DFT results

an Y₂Ta₂C₃(001) slab (C2/m) (t_film = 5.4 Å) was studied in PBEsol, where its E_vac − E_F equals 3.91 eV.
A neutral In monovacancy (V_In) (12-fold site) in CaIr₂In₇ (I4/mmm) (30 atoms per supercell, pure elements as reference) was studied in r2SCAN+rVV10, where its defect formation enthalpy ΔH_f equals 1.31 eV.
Within PBEsol, Co4NiCu (P3m1) is found to have an average volume per atom of 10.5 Å^3/atom.
Within GW (G₀W₀@PBE), KTlAu₂I₄ (I222) (remark: doubtful: the step to a band edge, which was taken from another method's bands, may not hold here) is found to have a calculated energy gap of 3.61 eV.
Se substituting for Te (site 2 of 2) in ScTe (P63/mmc) (1 in 16) was studied in MS0, where its ΔE_sub equals -0.67 eV.
Within LDA, Pt substituting for Ir (site 1 of 3) in Ir5Al (Cmmm) (1 in 30) (remark: doubtful: it includes the strain energy of another functional's geometry) is found to have a ΔE_sub of -0.29 eV.
a MgHf₂Ni₂(100) slab (P4/mbm) (t_film = 14.4 Å) was studied in rMS-RPBEl, where its E_vac − E_F equals 3.68 eV.
HgPo (P3121) was studied in PET-MAD-S 1.6 (machine-learned potential), where its bulk modulus equals 16 GPa.